Calculated properties

Formula & Space group & Method & Result \\
\hline
LaLuSe₃ (lanthanum lutetium selenide) & Pnma, orthorhombic & r²SCAN & volume per atom 27.5 Å³ per atom \\
KTa₂S₄ (potassium tantalum sulfide) & Pmm2, orthorhombic & isotropic Eliashberg theory in r²SCAN & Tc obtained from the isotropic Eliashberg equations with the r²SCAN functional 3.3 K \\
PtI₂ (platinum iodide) & Pnma, orthorhombic & r²SCAN+rVV10 & calculated min. direct gap 1.28 eV \\
ZrSCl & Cmcm, orthorhombic & r²SCAN+rVV10 & net spin moment 0.00 Bohr magnetons per atom \\